Calculated properties

AuAgK2H6 (space group I4/mmm) was studied in WC (remark: doubtful: it includes the strain energy of another functional's geometry), where its energy of mixing from KAuH3 and KAgH3 in the I4/mmm structure equals -24.38 meV/atom.